Calculated properties

With rSCAN, we obtain for trigonal F₆GeLiRb (space group P312) (remark: doubtful: it includes the strain energy of another functional's geometry) a ΔE_f of -2.97 eV atom⁻¹.
With hybrid DFT (HSE06), we obtain for tetragonal AuGaHg₂Te₄ (space group I4̄) a ΔE_f of -0.29 eV atom⁻¹.